Simulation summary

RPBE gives the (001) surface plane of Fe4Al3 in I4/mmm a RPBE-calculated adsorption energy E_ads for COOH of -1.11 eV, a RPBE-calculated adsorption energy E_ads for HCOO of -2.52 eV and a DFT-RPBE adsorption energy of COOH relative to that of HCOO of 1.406 eV.
RPBE gives the (010) surface plane of AgSn2As3 in Cc (remark: relaxed again to a volume 9% larger than its try's) a RPBE-calculated adsorption energy E_ads for COOH of -0.29 eV, a RPBE-calculated adsorption energy E_ads for HCOO of -0.73 eV and a DFT-RPBE adsorption energy of COOH relative to that of HCOO of 0.449 eV.
RPBE gives the (130) surface plane of CaCuIn2 in Cmcm (slab: large) a RPBE-calculated adsorption energy E_ads for COOH of -0.99 eV, a RPBE-calculated adsorption energy E_ads for HCOO of -2.39 eV and a DFT-RPBE adsorption energy of COOH relative to that of HCOO of 1.401 eV.
RPBE gives AuSb2 in C2/c (remark: relaxed again to an a axis 6% longer than its try's) a RPBE-calculated adsorption energy E_ads for COOH of 0.01 eV, a RPBE-calculated adsorption energy E_ads for HCOO of -0.46 eV and a DFT-RPBE adsorption energy of COOH relative to that of HCOO of 0.468 eV.
RPBE predicts that the (101) surface plane of Ba2Au3Pb5 in Ibam (remark: relaxed again to a volume 8% larger than its try's) has a RPBE-calculated adsorption energy E_ads for COOH of -0.35 eV, a RPBE-calculated adsorption energy E_ads for HCOO of -1.65 eV and a DFT-RPBE adsorption energy of COOH relative to that of HCOO of 1.304 eV.
RPBE gives the (301) surface plane of Au8Ga in I4/mmm (slab: large) a RPBE-calculated adsorption energy E_ads for COOH of 0.20 eV, a RPBE-calculated adsorption energy E_ads for HCOO of -0.35 eV and a DFT-RPBE adsorption energy of COOH relative to that of HCOO of 0.55 eV.